With HSE06-D3(BJ)//r²SCAN+rVV10, we obtain for the etch step (*Si)2(*SiH)Si(NH2) + H2O(g) + H2O(g) → (*Si)2Si(NH2)(OH) + *SiH2 + H2O(g) (H2O breaking the Si-Si dimer bond, with a second H2O as the proton's relay) on NH2/H-terminated Si(100)-(2×1) (one of each per dimer, all NH2 on one side of the row) (1.18 nm² supercell) (remark: its k-points omit Γ, so the gap may be too wide) a calculated band gap of the thin slab before the reaction step, including surface states of 1.96 eV, a position of the slab's highest filled level prior to reaction, with the vacuum level set to zero of -4.84 eV, an energy of the lowest unoccupied state of the initial slab, referenced to vacuum of -2.87 eV, a calculated thin-slab band gap including surface states after the reaction step and removal of any gaseous product of 2.02 eV, an E_HOMO of the reacted slab (E_vac = 0, any gas product removed) of -4.78 eV and a lowest unoccupied energy level of the slab relative to vacuum after the reaction step and removal of any gaseous product of -2.75 eV.